DFT results

At the r2SCAN-D4//ωB97X-D3(BJ) level, the gas-phase dissociative ionization e⁻ + Ru(dmae) → Ru + dmae⁺ (rearranged) + 2 e⁻ (dmae: 2-dimethylaminoethoxo) (remark: not checked against measurements; a ground state's spin is unsure; an atom's spin-orbit lowering may be too small) shows a thermochemical threshold energy at 0 K of 8.29 eV.
At the B2GP-PLYP-D3(BJ)//ωB97X-D3(BJ) level, the gas-phase ion-pair formation e⁻ + TaCl4(O2CH) → TaCl4⁺ + O2CH⁻ + e⁻ (remark: not checked against measurements) shows a thermochemical threshold energy at 0 K of 7.93 eV.
According to r2SCAN-D4//ωB97X-D3(BJ), the gas-phase ion-pair formation e⁻ + WO2Me2 → WO2Me⁻ + CH3⁺ + e⁻ (remark: not checked against measurements) has a thermochemical threshold energy at 0 K of 11.86 eV.
At the PBE0-D3(BJ)//ωB97X-D3(BJ) level, the gas-phase dissociative electron attachment e⁻ + SiH2(NEtMe) → SiH(NEtMe) + H⁻ (remark: not checked against measurements) shows a thermochemical threshold energy at 0 K of 1.64 eV.
According to ωB97M-V//ωB97X-D3(BJ), I⁻ formation from gas-phase SI by electron attachment with loss of atomic S (remark: not checked against measurements) has a thermochemical threshold energy at 0 K of -0.77 eV.
At the ωB97M-V//ωB97X-D3(BJ) level, the gas-phase dissociative ionization e⁻ + AlMe(OH2) → Al(OH2)⁺ + CH3 + 2 e⁻ (remark: not checked against measurements) shows a thermochemical threshold energy at 0 K of 7.91 eV.
According to PBE0-D3(BJ)//ωB97X-D3(BJ), the electron-attachment-induced fragmentation of vapor-phase CH$_{3}$OO into OCH$_{3}$⁻ and neutral O (parent molecule: methylperoxyl radical) (remark: not checked against measurements) has a thermochemical threshold energy at 0 K of 1.22 eV.
According to ωB97M-V//ωB97X-D3(BJ), the gas-phase ion-pair formation e⁻ + H2NCH2CH2NH2 → NH2CHCH2NH2⁺ + H⁻ + e⁻ (parent molecule: ethylenediamine) (remark: not checked against measurements) has a thermochemical threshold energy at 0 K of 8.42 eV.
According to B2GP-PLYP-D3(BJ)//ωB97X-D3(BJ), the gas-phase electron-impact dissociative ionization NbO$_{2}$(OH) + e⁻ → O⁺ + NbO(OH) + 2e⁻ (remark: not checked against measurements) has a thermochemical threshold energy at 0 K of 20.58 eV.
At the B2GP-PLYP-D3(BJ)//ωB97X-D3(BJ) level, the reaction CuCl(PF$_{3}$)(g) + e⁻ → CuCl(g) + PF$_{3}$⁺(g) + 2e⁻ (remark: not checked against measurements) shows a thermochemical threshold energy at 0 K of 12.98 eV.
At the PBE0-D3(BJ)//ωB97X-D3(BJ) level, the gas-phase dissociative ionization e⁻ + Ru(dmbd)(CO)3 → Ru(CO)3 + dmbd⁺ + 2 e⁻ (dmbd: 2,3-dimethylbutadiene) (remark: not checked against measurements) shows a thermochemical threshold energy at 0 K of 11.10 eV.
According to PBE0-D3(BJ)//ωB97X-D3(BJ), the gas-phase DEA channel SiH(CH=CH2) + e⁻ → C$_{2}$H$_{3}$⁻ + SiH (remark: not checked against measurements) has a thermochemical threshold energy at 0 K of 3.00 eV.
At the r2SCAN-D4//ωB97X-D3(BJ) level, the loss of Cl⁻ from BOCl on gas-phase electron attachment to leave neutral BO (remark: not checked against measurements) shows a thermochemical threshold energy at 0 K of 1.50 eV.
According to B2GP-PLYP-D3(BJ)//ωB97X-D3(BJ), the gas-phase dissociative ionization e⁻ + AsH2Cl → AsHCl + H⁺ + 2 e⁻ (remark: not checked against measurements) has a thermochemical threshold energy at 0 K of 16.43 eV.
According to r2SCAN-D4//ωB97X-D3(BJ), the gas-phase ion-pair formation e⁻ + HfOI → HfO⁺ + I⁻ + e⁻ (remark: not checked against measurements) has a thermochemical threshold energy at 0 K of 7.87 eV.
According to r2SCAN-D4//ωB97X-D3(BJ), the electron-attachment-induced fragmentation of vapor-phase PCl$_{2}$Br into PCl$_{2}$⁻ and neutral Br (remark: not checked against measurements) has a thermochemical threshold energy at 0 K of 1.20 eV.
According to PBE0-D3(BJ)//ωB97X-D3(BJ), the gas-phase dissociative ionization e⁻ + InH(OEt) → In(OEt) + H⁺ + 2 e⁻ (remark: not checked against measurements) has a thermochemical threshold energy at 0 K of 14.52 eV.
At the CCSD(T)//ωB97X-D3(BJ) level, the gas-phase dissociative ionization e⁻ + ScI2(OH) → ScI2 + OH⁺ + 2 e⁻ (remark: not checked against measurements) shows a thermochemical threshold energy at 0 K of 18.69 eV.
At the ωB97M-V//ωB97X-D3(BJ) level, the gas-phase ion-pair formation e⁻ + Y(MeCp) → Y⁺ + MeCp⁻ + e⁻ (remark: not checked against measurements; a ground state's spin is unsure; spin-contaminated) shows a thermochemical threshold energy at 0 K of 8.54 eV.
According to PBE0-D3(BJ)//ωB97X-D3(BJ), the gas-phase ion-pair formation e⁻ + Ta(NtBu)(NH2) → Ta(NH2)⁻ + NtBu⁺ (rearranged) + e⁻ (remark: not checked against measurements) has a thermochemical threshold energy at 0 K of 11.44 eV.
At the r2SCAN-D4//ωB97X-D3(BJ) level, the gas-phase ion-pair formation e⁻ + TaCl5(OH2) → TaCl4(OH2)⁺ + Cl⁻ + e⁻ (remark: not checked against measurements) shows a thermochemical threshold energy at 0 K of 6.92 eV.
According to CCSD(T)//ωB97X-D3(BJ), the gas-phase dissociative electron attachment e⁻ + Sn(NH2)4 → Sn(NH2)3 + NH2⁻ (remark: not checked against measurements) has a thermochemical threshold energy at 0 K of 2.49 eV.
According to r2SCAN-D4//ωB97X-D3(BJ), the polar dissociation of an isolated Sn(O)H molecule to SnH⁺ and O⁻ by electron impact (remark: not checked against measurements) has a thermochemical threshold energy at 0 K of 9.82 eV.
According to r2SCAN-D4//ωB97X-D3(BJ), formation of the C$_{2}$HF⁺ fragment ion via e⁻ + CF$_{2}$=CH → C$_{2}$HF⁺ + F + 2e⁻ in the gas phase (parent molecule: 2,2-difluorovinyl radical) (remark: not checked against measurements) has a thermochemical threshold energy at 0 K of 13.92 eV.
At the ωB97M-V//ωB97X-D3(BJ) level, the gas-phase dissociative electron attachment e⁻ + SiMe3(vinyl) → SiMe3⁻ + C2H3 (remark: not checked against measurements) shows a thermochemical threshold energy at 0 K of 3.44 eV.
At the r2SCAN-D4//ωB97X-D3(BJ) level, the loss of O⁻ from RhOF$_{2}$ on gas-phase electron attachment to leave neutral RhF$_{2}$ (remark: not checked against measurements) shows a thermochemical threshold energy at 0 K of 2.30 eV.
According to ωB97M-V//ωB97X-D3(BJ), the gas-phase dissociative electron attachment e⁻ + NbFCl → NbF⁻ + Cl (remark: not checked against measurements; a ground state's spin is unsure) has a thermochemical threshold energy at 0 K of 4.17 eV.
According to B2GP-PLYP-D3(BJ)//ωB97X-D3(BJ), the polar dissociation of an isolated LaHCl$_{2}$ molecule to LaHCl⁺ and Cl⁻ by electron impact (remark: not checked against measurements) has a thermochemical threshold energy at 0 K of 7.58 eV.
At the B2GP-PLYP-D3(BJ)//ωB97X-D3(BJ) level, the gas-phase dissociative electron attachment e⁻ + SiMe2(NH2)2 → SiMe2(NH2)⁻ + NH2 (remark: not checked against measurements) shows a thermochemical threshold energy at 0 K of 3.94 eV.
At the ωB97M-V//ωB97X-D3(BJ) level, the gas-phase dissociative ionization e⁻ + BH2Ph → BH2⁺ + Ph + 2 e⁻ (remark: not checked against measurements) shows a thermochemical threshold energy at 0 K of 13.36 eV.
At the B2GP-PLYP-D3(BJ)//ωB97X-D3(BJ) level, the gas-phase dissociative electron attachment e⁻ + Mg(EtCp)2 → Mg(EtCp) + EtCp⁻ (remark: not checked against measurements) shows a thermochemical threshold energy at 0 K of 1.72 eV.
According to PBE0-D3(BJ)//ωB97X-D3(BJ), the gas-phase dissociative ionization e⁻ + AsHPh → AsH⁺ + Ph + 2 e⁻ (remark: not checked against measurements) has a thermochemical threshold energy at 0 K of 12.71 eV.